Simulation summary

Formula  System  Theory  Remark  Net spin on all the Si atoms [electrons]  Net spin on all the V atoms [electrons]
elemental silicon  vanadium interstitial, net charge 0, spin state S = 5/2, defect symmetry ~Td  HSE06  the ground state is unsure  2.06  2.94